Formula  System  Functional  Mass-weighted displacement ΔQ between the charge states (0/-1) [amu^½ Å]  Largest displacement of an atom between the charge states (0/-1) [Å]
Si-I  interstitial germanium atom, total magnetic moment 0 μB for q = 0 and 1 μB for q = -1  DD-r2SCAN  1.17  0.08